Calculated properties

1. ZrSi [Fm-3m]: LDA density of states N(E) averaged over approximately E_F ± 0.2 eV 0.244 states/eV per atom, average Fermi velocity 4.599 10⁵ m/s, total-energy difference E − E_Cmcm 272.9 meV atom⁻¹